DFT results

| Formula | Symmetry | Case | Method | V/N [A^3/atom] |
|---|---|---|---|---|
| Co2Pd | P63/mmc | - | PET-OMat-S (machine-learned potential) | 12.8 |
| Co2Fe4NiPt | C2/m | +2% (001) biaxial strain | EAM (force field) | 11.8 |